Computed values

According to r²SCAN, Ba$_2$CuO$_2$F$_2$ [I4/mmm] has a computed smallest direct band-gap energy E$_g$,dir of 1.30 eV.

According to r²SCAN, Hf$_4$Pd$_7$Ga$_6$ [Im$\bar{3}$m] has a ħω_p (intraband, unscreened) of 2.56 eV, a lowest plasmon excitation energy of 14.50 eV, a plasmonic quality factor −ε$_1$/ε$_2$ at 633 nm of 0.00, a solar energy absorption of an opaque layer of 44 %, a visible light transmittance of a 10 nm film of 30 % and a mean interband ε″ (800–2500 nm) of 46.

At the r²SCAN level, Ba2ZnRhO6 [Fm-3m] shows a mean local plus induced spin moment per Rh atom of 2.87 μB.

At the r²SCAN level, BiPdSbO$_6$ [P312] shows a mean Bader charge on bismuth atoms of 2.13 e, a mean Bader charge on palladium atoms of 1.53 e, a mean Bader charge on antimony atoms of 3.02 e and a mean Bader charge on oxygen atoms of -1.11 e.

According to r2SCAN+SOC, K2ZnTiSe4 [I-4] has a valence-band spin splitting of 9 meV and a conduction band spin-splitting energy of 0.00 meV.

According to r2SCAN+U, MnNpBr6 [R-3] has an atomic volume of 31.6 Å³/atom.

According to HSE, BaRuTeO$_6$ [P312] has a computed smallest direct band-gap energy E$_g$,dir of 2.18 eV.

At the r2SCAN+U level, Ti2VO6 [P42/mnm] shows a maximum local spin magnetic moment μ$_{spin}$ within a sphere of 0.81 μB and an energy of the lowest competing magnetic order relative to the lowest altermagnetic order of -2.5 meV per magnetic atom.